DFT results

With vdW-DF-cx, we obtain for the point defect Ag_Pd (site 1 of 3) in Pd2Au3Cu (C2/m, monoclinic) (1 in 12) (remark: doubtful: it includes the strain energy of another functional's geometry) a substitution energy E_sub of -0.1 eV. Calculations on SrGeF6 (strontium hexafluorogermanate) (P312, trigonal) with LAK yield a calculated band gap E_g of 7.1 eV.